Compound	Space group	Case	Theory	Result
ordered Sn$_{0.25}$Si$_{0.25}$Ge$_{0.5}$	Fmm2, orthorhombic	+2% (001) biaxial strain	PET-OMAD-S (machine-learned potential)	E$_{strain}$ 6.513 meV per atom; average of the two in-plane principal stresses (tension taken as positive) 1.925 GPa
ZnCl$_2$	-	2D sheet, ε$_{biax}$ = +1% in plane	revPBE+D3(BJ)	lowest zone-center optical phonon frequency (negative if imaginary) 117.8 1/cm
Sn$_6$SSe$_3$Te$_2$	Pm, monoclinic	-	DFT (LDA)	ΔE$_f$ -0.3 eV/atom
In$_2$CS	P3m1, trigonal	-1% (0001) biaxial strain	DFT-PBE	E$_{strain}$ 2.433 meV per atom; average of the two in-plane principal stresses (tension taken as positive) -1.745 GPa